Simulation summary

compound  symmetry  system  method  remark  result
ZrTiNi<sub>4</sub>Te<sub>6</sub>  Pm  -  r²SCAN+rVV10  -  density of states within about 0.4 eV of the Fermi level 0.770 states/eV per atom
Rb<sub>2</sub>GeBr<sub>3</sub>Cl<sub>2</sub>I  P1  -  PBEsol  -  bulk modulus 12 GPa
CsPbBr3  Cmcm  +1% uniaxial strain along [100]  PBEsol  -  energy relative to the unstrained cell 0.230 meV/atom; uniaxial stress, positive in tension 0.204 GPa
Na<sub>2</sub>HI  P4/mmm  -  PBEsol  doubtful  electron effective mass 0.41 electron masses
Ti3PtO  Pm-3m  -  HSE06  -  density of states within about 0.2 eV of the Fermi level 0.474 states/eV per atom; spin polarisation near the Fermi level 43.79 %; largest spin moment on one atom 0.219 μB
ZrMo<sub>2</sub>S<sub>8</sub>  C2/m  -  r²SCAN+D3(BJ)  -  density of states within about 0.4 eV of the Fermi level 0.170 states/eV per atom
LaMnNP  P4/nmm  FM ordering  rev-vdW-DF2+SOC  -  density of states within about 0.4 eV of the Fermi level 0.464 states/eV per atom; largest spin moment on one atom 1.393 μB; largest orbital moment on one atom, in size 0.013 μB
Y<sub>3</sub>ScBi<sub>4</sub>O<sub>12</sub>  Pm  -  PBEsol  -  lowest optical phonon at the zone centre (negative if imaginary) -62.59 cm⁻¹; mean electronic relative permittivity 6.006; long-wavelength refractive index (mean over directions) 2.451
CuNiO<sub>2</sub>  R-3m  -  PBEsol  -  density of states within about 0.2 eV of the Fermi level 0.542 states/eV per atom; mean Fermi velocity 2.188 10⁵ m/s; spin polarisation near the Fermi level 78.95 %; largest spin moment on one atom 0.743 μB
ordered Ta<sub>0.5</sub>Nb<sub>0.5</sub>W<sub>3</sub>  P4/mmm  +3% equibiaxial strain in (001), other strain components zero  PBEsol  -  theoretical band gap 0.00 eV
F2I2Ru  Cmmm, no. 65  -  r²SCAN+rVV10  not the ground state; doubtful: it relaxed to a cell whose proportions differ from the given one's by over 8%  hole mass (harmonic mean over directions) 0.899 m_e; shear modulus (Hill average) 11.37 GPa; Young's modulus (Hill average) 28.68 GPa; largest spin moment on one atom 1.559 μB; Poisson's ratio (Hill average) 0.261
Ti2Sn  P63/mmc  +2.4% biaxial strain in the (10-10) plane  PBEsol  -  density of states within about 0.2 eV of the Fermi level 0.697 states/eV per atom; energy relative to the unstrained cell 14.13 meV/atom; mean in-plane stress, positive in tension 5.046 GPa